Computed values

With DFT-HSE06, we obtain for RbVOBr2Cl2 [C2] (remark: doubtful: it relaxed to a cell whose proportions differ from the given one's by over 8%) a ΔH$_f$ of -1.60 eV per atom.